Q: What does r²SCAN give for the (0001) surface plane of hexagonal W$_{2}$RuN [P6$_{3}$/mmc]?
A: The surface energy per unit area is 2.04 J m-2.

Q: What does r²SCAN give for triclinic Mg$_{3}$Ga$_{4}$Al$_{2}$Te$_{12}$ [P1]?
A: The shear modulus is 14 GPa and the modulus of elasticity is 34 GPa.

Task: estimate the r2SCAN+rVV10 result for rhombohedral Li$_{3}$Cu$_{3}$MgTe$_{4}$ [R3m].
Answer: E$_{b}$ (hydrogenic donor) 11.2 meV, orbit radius of a donor electron in the hydrogenic model 35.7 Å and static permittivity ε$_{s}$ in the screened Coulomb potential of a point charge 17.9

Task: estimate the HSE result for hexagonal KCuSe [P6$_{3}$/mmc].
Answer: formation energy -0.84 eV atom⁻¹

Task: estimate the r²SCAN result for the (110) surface plane of monoclinic Li$_{7}$AgCo$_{8}$C$_{32}$O$_{32}$ [Cm] (spin-paired calculation).
Answer: surface energy per unit area 0.14 J m-2

Task: estimate the r2SCAN+rVV10 result for Sr3Rh2Bi3 [Cmcm].
Answer: volume 27.8 Å³/atom

Q: What does r²SCAN give for trigonal ZnBeSe$_{2}$ [P3m1]?
A: The magnetization M is 0.00 μB/atom.

Task: estimate the r²SCAN result for the (0001) surface plane of rhombohedral Nb$_{2}$AuC [R$\bar{3}$m] (remark: on (0001), next to Au).
Answer: ΔE‡_diss from H$_{2}$O(g) (r²SCAN) 1.45 eV, E$_{a}$(H$_{2}$O* dissociation, r2SCAN) 1.72 eV, E$_{TS}$ for H$_{2}$O dissociation in r2SCAN 1.45 eV and energy of dissociatively adsorbed H$_{2}$O with adjacent fragments, using the r²SCAN functional 1.02 eV

Q: What does HSE give for AlN?
A: The calculated energy gap is 5.60 eV.
As measured, AlN (P63mc) has a band gap of 6.02 eV.

Task: estimate the PBE0 result for rhombohedral MgGa$_{2}$GeO$_{6}$ [R3].
Answer: magnetization M 0.00 μB/atom

Q: What does r²SCAN give for monoclinic Si [C2/m]?
A: The B$_{0}$ is 87 GPa.
As measured, Si (Fd-3m) has a bulk modulus of 97.6 GPa.

Q: What does r2SCAN+U give for the (110) surface of Sr2IrVO6 [I4/m] (remark: may be polar)?
A: The surface energy per unit area is 1.31 J m-2.

Q: What does r2SCAN+rVV10 give for the (10-11) surface of nitratine (NaNO3) [R-3c]?
A: The surface energy per unit area is 0.40 J m-2.

Q: What does r2SCAN+rVV10 give for the (0001) surface plane of ternary skutterudite Rh$_{2}$Ge$_{3}$Se$_{3}$?
A: The surface energy per unit area is 1.13 J m-2.

Q: What does r²SCAN give for the (01$\bar{1}$2) surface plane of trigonal NiCoTe$_{2}$ [P$\bar{3}$m1]?
A: The work function is 4.83 eV.

Task: estimate the GGA-PBEsol result for KMo4O6 [P4/mbm].
Answer: magnetization M 0.00 μB/atom

Task: estimate the r²SCAN result for orthorhombic Sc$_{3}$CoPt$_{2}$ [Cmmm].
Answer: B$_{0}$ 134 GPa

Q: What does r2SCAN+rVV10 give for trigonal Ag [P$\bar{3}$m1]?
A: The shear modulus is 27 GPa and the modulus of elasticity is 74 GPa.
Experiment gives Ag (Fm-3m) a shear modulus of 28.6 GPa. Experiment gives Ag (fcc, Fm-3m) a Young's modulus of 79 GPa.

Task: estimate the r²SCAN result for the (11$\bar{1}$) surface plane of monoclinic Be$_{11}$Al$_{2}$Si$_{11}$P$_{24}$ [C2].
Answer: surface energy per unit area 1.31 J m-2

Q: What does r²SCAN give for rhombohedral LaUSe$_{2}$ [R$\bar{3}$m] (remark: the magnetic order is undecided)?
A: The magnetization M is 0.80 μB/atom.

Q: What does r2SCAN+rVV10 give for the (210) surface plane of orthorhombic Os$_{3}$AsP$_{5}$ [Pmn2$_{1}$]?
A: The surface energy per unit area is 2.18 J m-2.

Q: What does r2SCAN+rVV10 give for tetragonal KAlTa$_{4}$Te$_{4}$ [P4/m]?
A: The formation energy is -0.54 eV atom⁻¹.

Task: estimate the r²SCAN result for monoclinic NaTcO$_{3}$ [P2$_{1}$/m].
Answer: highest magnetic moment on any atom 0.38 μB, net magnetization 0.00 T, abs((N_↑ − N_↓)/(N_↑ + N_↓)) at E$_{F}$ 0.00 % and ferromagnetic stabilization energy relative to the lowest competing magnetic order -11 meV per magnetic atom

Q: What does r²SCAN give for orthorhombic Sr$_{2}$Nd$_{2}$O$_{5}$ [Cmcm]?
A: The formation energy is -3.29 eV atom⁻¹.